ZnTlAlSe3Te in P1 (-1% biaxial strain in the (001) plane) was studied in DFT-HSE06, where its volume equals 28 Å³ per atom.
cubic Ba₂AlTaO₆ in Fm3̄m, cubic was studied in DFT-r2SCAN, where its lowest optical phonon at the zone centre (negative if imaginary) equals 140.6 cm⁻¹, its mean lattice thermal conductivity at 300 K equals 8.576 W/(m K) and its mean lattice thermal conductivity at 300 K with a single isotope of each element equals 8.613 W/(m K).